Simulation summary

formula; symmetry; case; functional; remark; electron affinity [eV]
WMoS2Se2; P2/m; two-dimensional structure, 1L; r²SCAN+D3(BJ); doubtful; 4.40
Cu2InAlTe4; I-4; (100) slab, 15.2 Å thin film; r²SCAN+D4; -; 3.65
Na5GaGe2; P2_1/m; (100) slab, 11.1 Å thin film; r²SCAN; -; 2.39
CdCl2-type CdBr2; R-3m; sheet, 2 layers; rev-vdW-DF2; -; 4.45
4H-germanium; P6_3/mmc; (10-11) slab, H-passivated thin film, t = 4.2 Å; HSE06; -; 2.85
Na2PtS2; Immm; (010) slab, 9.9 Å thin film; HISS+SOC; -; 4.41
Ga2AsSb; I-42d; (110) slab, 6.3 Å thin film; HSE06; -; 4.51
Pb5SnS4Se2; P-3m1; (10-10) slab, 3.6 Å thin film; r²SCAN; -; 3.67
Rb2SrSnTe4; I-42m; (001) slab, 19.9 Å thin film; BLYP; -; 3.91
Co2Ge3O8; C2/m; (100) surface, 4.8 Å film; r²SCAN+rVV10; -; 3.55
CsNaMgO2; C2/c; (001) surface, 9.7 Å film; r²SCAN; -; 1.24
KLiCu2Cl4; I222; (001) surface, 4.0 Å film; HISS; -; 2.00
Ag2CdGeSe2Te2; Fmm2; (110) surface, 9.2 Å film; HSE06; -; 4.11
NaO2Cl; C2/c; (100) surface, 8.7 Å film; HSE12; -; 1.27
CuGa2AsSe2; Cmc2_1; (010) slab, 10.3 Å thin film; HSE06; -; 3.77
ScIn3GaN5; R3m; (11-20) surface, 3.4 Å film; HSE06; -; 3.14